DFT results

GGA-PBEsol gives radium telluride (Fm-3m) a volume of 46 A^3/atom. BEEF-vdW predicts that ordered Ta0.75Nb0.25Te2 (R-3m) has a DOS within ~0.4 eV of EF of 0.612 states/eV per atom.